Calculations on Hf substituting for Mo (site 2 of 3) in Nb9Mo7 (space group Pm-3m) (1 in 14) with HSE12 yield a near-Fermi-level density of states (DOS, window half-width ≈ 0.4 eV) of 0.677 states/eV per atom.